Computed values

Q: What does DFT-r2SCAN give for B3 Fe2 W1 (space group Cmcm, no. 63)?
A: The density is 10.13 g/cm^3, the energy relative to competing phases is 50 meV atom⁻¹, the cohesive energy of the solid is 6.24 eV/atom and the DOS(E_F) is 0.41 per eV per atom.